Simulation summary

1. VHfTaC3 (P3m1), neutral vanadium vacancy (site 1 of 2), simulation box of 48 atoms: TM average DOS within approximately ±0.4 eV of the Fermi level 0.324 states/eV per atom